{"formula": "YNiGa", "sg": "#62", "case": "(100)-oriented surface, without spin polarization", "xc": "r2SCAN meta-GGA", "surface energy σ [J m-2]": 1.5}
{"formula": "CaThPd6B", "sg": "#160", "case": "(0001)-oriented surface", "xc": "r2SCAN meta-GGA", "surface energy σ [J m-2]": 1.2}
{"formula": "Ba2TiGeO6", "sg": "Pm-3m", "case": "(210) surface", "xc": "r2SCAN+rVV10", "surface energy σ [J m-2]": 1.4}
{"formula": "BaB2O4", "sg": "P21/c", "case": "(011) surface", "xc": "r2SCAN+rVV10", "surface energy σ [J m-2]": 0.7}
{"formula": "Ca2Al6O11", "sg": "P42/mnm", "case": "(110) surface", "xc": "r2SCAN meta-GGA", "remark": "may be polar", "surface energy σ [J m-2]": 1.7}
{"formula": "MgNi8In3N2", "sg": "#10", "case": "(001)-oriented surface, without spin polarization", "xc": "r2SCAN meta-GGA", "surface energy σ [J m-2]": 1.1}
{"formula": "BaMgH3F", "sg": "#62", "case": "(211)-oriented surface", "xc": "r2SCAN meta-GGA", "surface energy σ [J m-2]": 0.2}
{"formula": "Ta6C5", "sg": "Cmmm", "case": "(010) surface", "xc": "r2SCAN meta-GGA", "surface energy σ [J m-2]": 2.0}
{"formula": "Cs8PdI6", "sg": "#139", "case": "(101)-oriented surface", "xc": "r2SCAN+rVV10", "surface energy σ [J m-2]": 0.2}
{"formula": "ordered Mg0.5Hg0.5Te", "sg": "#122", "case": "(001)-oriented surface", "xc": "r2SCAN+rVV10", "surface energy σ [J m-2]": 0.4}
{"formula": "Tl2Mg11Cd4Te16", "sg": "Cm", "case": "(010) surface", "xc": "r2SCAN meta-GGA", "surface energy σ [J m-2]": 0.4}
{"formula": "In6Ga17IrO36", "sg": "P1", "case": "(-111) surface", "xc": "r2SCAN meta-GGA", "surface energy σ [J m-2]": 0.7}